Calculated properties

| Formula | Case | Theory | Remark | Result |
|---|---|---|---|---|
| reactant complex of the gas-phase reaction Ru(C6H6) + Si(OH)3(Si(OH)3) → Ru(Si(OH)3)2(C6H6) | triplet; second reactant: a molecular model of an oxygen vacancy, which is an Si-Si bond; surface modeled: silica | ωB97X-D3(BJ) | - | internuclear distance R(Ru–O) of the additional bond between the two reactant fragments 2.27 angstrom; Ru–O Mayer BO (additional inter-reactant bond) 0.24; Hirshfeld fragment charge (first reactant) 0.07 e; total spin population on the atoms of the first reactant 1.70 |
| bare TiN(100) | bis(ethylcyclopentadienyl)ruthenium adsorbed on a full inhibitor layer of butanal (bound by butanal → C4H7O* + ½ H2; 5.6 per nm²), 1.78 nm² cell, gas at 10 Pa | transition-state theory on r2SCAN+rVV10 | not checked against measurements; with estimated vibrations | log10 θ_mol,eq (fractional, non-reactive) at 250 °C -7.2 |
| zinc-blende indium phosphide | substitutional vanadium on the In site, neutral charge state, spin magnetic moment 2 μ_B | DFT-r2SCAN | - | d(V–P) for the 4 closest P atoms 2.41 angstrom; V–P stretching force constant for the 4 nearest P neighbors 6.1 eV/Å² |
| PH2 on Si-terminated h-MoSi2(10-11) | - | rev-vdW-DF2 | the surface itself rearranges | shortest P–Si bond length between adsorbate and surface 2.30 angstrom; shortest P–Mo bond length between adsorbate and surface 2.46 angstrom; maximum P–H bond distance in the adsorbate 1.43 angstrom |
| amorphous indium gallium zinc oxide with an atomic ratio of In:Ga:Zn = 4:2:3 | O atom (bonded to 2 In and 1 Ga at 1.81 to 2.24 Å), defect-free, melt-quenched sample 4 | LAK on r2SCAN geometries | such values missed their lab check; a learned potential made the glass | C_Q (e²qQ/h) of ¹⁷O 4.24 MHz |
| gaseous TaI2 | name: tantalum diiodide | ωB97M-V//ωB97X-D3(BJ) | not checked against measurements; a ground state's spin is unsure | ionization energy without geometry relaxation 7.62 eV; adiabatic ionization energy 7.39 eV; adiabatic electron affinity 2.05 eV |
| initially bare Al(100), after adsorbing 9.4 H per nm² | reaction 1/2 H2(g) → H(surface), 1.27 nm² cell | RPBE//r2SCAN+rVV10 | r2SCAN+rVV10 missed its lab check | cumulative average reaction energy up to this coverage, starting from zero 0.14 eV; mean ΔE_rxn from 6.3 nm⁻² up to this coverage 0.12 eV |
| second reaction intermediate (IM2) in the aqueous-phase Si–C scission of the SiCN model cluster Si(NH2)3-CH2SiH3 by HF | 3 further explicit waters, etchant at 1 mol/L, associative path; at this point: adduct | B3LYP-D4/C-PCM | - | Si–C distance to the leaving group 1.945 angstrom |
| the reaction SiH2OH* → SiHOH* + H* on Ru(10-11) | - | harmonic transition-state theory on rev-vdW-DF2 | this method missed its lab check on barriers; the barrier may be far too high, as the path may not begin at the reactant's lowest pose | log10 of the forward rate constant in s⁻¹ at 200 °C 7.4; log10 of the forward rate constant in s⁻¹ at 300 °C 8.3; log10 of the forward rate constant in s⁻¹ at 400 °C 8.9; log10 of the backward rate constant in site⁻¹ s⁻¹ at 300 °C and unit coverages 5.4 |
| amorphous In-Ga-Zn oxide (In:Ga:Zn = 1:3:6) | H atom (of a hydroxyl; nearest O at 0.989 and 1.62 Å; its O has Zn at 1.99 Å (which has 5 O), Zn at 2.00 Å (5 O), Ga at 2.21 Å (5 O)) at interstitial H (charge -1; as a hydroxyl; nearest metals Zn at 2.4 Å, Zn at 2.4 Å, Zn at 2.6 Å, Ga at 2.7 Å and Ga at 2.8 Å) | HSE06 on r2SCAN geometries | such values missed their lab check, which had only other elements; a learned potential made the glass; metals trap two of the electrons, and in HSE06 such forms are almost never as stable as charge +1; includes a lasting rearrangement of the glass | ²H QCC (C_Q) 0.212 MHz; asymmetry parameter η of the electric field gradient tensor 0.06 |
| decomposition of the BCl adsorbate to B and Cl adatoms on molybdenum (321) | - | harmonic transition-state theory on rev-vdW-DF2 | this method missed its lab check on barriers | log10 of the forward rate constant in s⁻¹ at 200 °C 12.2; log10 of the forward rate constant in s⁻¹ at 300 °C 12.3; log10 of the forward rate constant in s⁻¹ at 400 °C 12.3; log10 of the backward rate constant in site⁻¹ s⁻¹ at 300 °C and unit coverages 5.7 |
| otherwise H-saturated 4H-SiC(000-1) | reaction SiCl2(g) + CH3* → CH2(SiHCl2)* (insertion in a surface bond) at a surface C atom, neighbouring C capped by H, 0.98 nm² simulation cell | transition-state theory on RPBE//r2SCAN+rVV10 | not checked against measurements | log10 r (r in s⁻¹ per free site), from the gas phase at 1 Torr and 1100 °C -5.8; log10 r (r in s⁻¹ per free site), from the gas phase at 1 Torr and 1350 °C -4.5; log10 r (r in s⁻¹ per free site), from the gas phase at 1 Torr and 1600 °C -3.5 |
| w-Ga0.75Sc0.25N:B with B at 12.5% of cation sites | 0 GPa, Ga30Sc12B6N48 quasirandom supercell, single configuration | DFT (LDA) | the same calculation in HSE06 missed its lab check | computed band-gap energy (counting any defect levels) 2.0 eV |
| step RhH* + H* ⟶ H2* + Rh* on the Rh(111) slab | - | RPBE//rev-vdW-DF2 | this method puts whole depositions too far uphill | reaction energy at infinite separation of the adsorbed species 0.61 eV |
| gas-phase dissociative ionization e⁻ + Mg(NMe2)(OH) → Mg(NMe2) + OH⁺ + 2 e⁻ | - | B2GP-PLYP-D3(BJ)//ωB97X-D3(BJ) | not checked against measurements | 0 K thermochemical limit for the reaction 17.56 eV |
| gaseous SnF(NH2)2 | name: diamidofluorotin | CCSD(T)//ωB97X-D3(BJ) | not checked against measurements | ionization energy without geometry relaxation 8.26 eV; adiabatic ionization energy 7.55 eV; VEA 1.97 eV; adiabatic electron affinity 2.64 eV; anion VDE 3.28 eV |
| H-covered Si(001)-2×1 with rebonded SB steps | reaction GeH4(g) + H* → GeH3* + H2(g) (exchange with a surface group; the molecule's Ge atom gives one of its own H atoms to the leaving group, and takes the surface's) at a surface Si atom that is rebonded to a step, 4.73 nm² cell | r2SCAN+rVV10 | not checked against measurements | activation barrier from the adsorbed state 2.03 eV; ΔE_TS with reactants at infinite separation as reference 1.82 eV; reverse barrier from the adsorbed products 2.11 eV; overall barrier height, largest energy difference between any state and a later, higher one, counting desorption 2.03 eV |
| H3NSO3(aq) ⇌ H⁺(aq) + H2NSO3⁻(aq) | ligand, in any protonation state: sulfamate | LC-ωPBE-D3(BJ)/SMD//B3LYP-D4 with no outer waters and a literature proton hydration energy | the same calculation in ωB97M-V/SMD missed its lab check; the method's mean absolute error on like measurements is 3.8 log units | pK_a at 25 °C 0.8 |
| solid Ni(C6H14PSe2)2 (C6H14PSe2 has SMILES CC(C)P(=[Se])([Se-])C(C)C) | P21/c phase, molecular solid, 2 formula units in each primitive cell | rev-vdW-DF2 | this method missed its lab check on differences between like compounds; probably too high, as the crystal has no thermal expansion or disorder; a very soft mode may overstate the entropy and pressure | Δ_subS at 298 K and 1 bar 271 J/(mol K) |
| [1-10] asymmetric tilt boundary Σ3(11-1)/(-1-15) in BCC Ta | - | LAK + Landauer transport | the same calculation in r2SCAN missed its lab check | RA product 0.502 fΩ m²; R̄ (incident from (11-1) grain) 44.5 %; R̄ (incident from (-1-15) grain) 46.2 %; Landauer conductance per unit area 0.9040 ×10¹⁵ S/m² |
| w-Al0.67Sc0.33N:La with La at 16.7% of cation sites | (0001) film, -3% epitaxial strain, one Al24Sc16La8N48 SQS supercell | r2SCAN+rVV10 | - | calculated density 4.286 g/cm³; effective polar phonon frequency perpendicular to the c axis 463 1/cm; effective polar phonon frequency along c 425 1/cm |
| conversion of adsorbed C2H5 and adsorbed oxygen into adsorbed C2H4 and adsorbed OH on Cu(111) | - | RPBE//rev-vdW-DF2 | - | ΔE‡ from the separately adsorbed reactants 0.55 eV |
| 6-atom Mo nucleus on a Ti(0001) substrate | most stable cluster geometry obtained, surface reaction not included | r2SCAN+rVV10 | this method missed its lab check; rests on an intact structure that is metastable against reacting with the surface; the slab's magnetism may be an artefact | binding energy per atom relative to isolated adatoms (positive = bound) 0.85 eV; energy cost of splitting off one atom as an isolated adatom 1.18 eV; per-atom energy with the bulk metal as zero 1.08 eV; per-atom atomization energy of the supported cluster, to free atoms and the bare surface 4.91 eV; energy cost of dividing into two surface-bound clusters with 4 and 2 atoms 1.20 eV; energy cost of dividing into two surface-bound clusters with 3 and 3 atoms 1.34 eV |
| hydroxylated m-HfO2(-111) with terminal and bridging OH coverages of 2.3 and 2.3 nm⁻² | O atom (bonded to C) of intact adsorbed CO, adsorption density 0.76 nm⁻² | r2SCAN ΔSCF on r2SCAN+rVV10 geometries | its lab check passed, but had no case like this; less sure, as electrons probably drifted into a level that the hole pulls down | BE(O 1s) relative to E_vac of the surface prior to adsorption (single-line experimental calibration) 540.46 eV; O 1s BE shift from the substrate signal 5.26 eV; relaxation contribution to the O 1s chemical shift with respect to the substrate peak 1.55 eV |